formula	space group	theory	remark	formation energy [eV/atom]
MoVC	Cmmm	DFT-LDA	doubtful: it includes the strain energy of another functional's geometry	-0.26
Al2AuLiS4	#82	DFT-LDA	doubtful: it includes the strain energy of another functional's geometry	-1.04
iron tetraboride	#71	PET-OMat-S (machine-learned potential)	-	-0.16
Ba6Te2S3Se	#5	DFT (PBEsol)	-	-1.99
SrNaSb	#216	DFT (PBEsol)	-	-0.78
Sc5SbAs4	#71	r²SCAN+rVV10	-	-1.51
VRhCo4	F-43m	DFT-LDA	doubtful: it includes the strain energy of another functional's geometry	0.01
IrCoTi2La	#63	HSE06 hybrid DFT	-	-0.42
ScRuPtSn	I-4m2	HSE06 hybrid DFT	-	-0.90
Mo3CrW2	#38	DFT (PBEsol)	-	0.04
SnPt2Sc	#139	rev-vdW-DF2	-	-0.80
Cd2Hg2SeTe3	R3m	r2SCAN meta-GGA	-	-0.39
AgLiPd2Nb2	#38	r²SCAN+D3(BJ)-ATM	-	0.03
SnZrO4	#88	MS-PBEl	-	-2.43
CdMgS2	#141	DFT (PBEsol)	-	-1.00
AlCdF6	#148	DFT (PBEsol)	-	-2.50